DFT results

When Al2Nb3Ti3C4 (#156) is calculated with SCAN (remark: doubtful: it includes the strain energy of another functional's geometry), the formation energy is -0.79 eV/atom.

We ran GGA-PBE on SnCdAgIr (#4) and found that its formation energy is -0.01 eV/atom.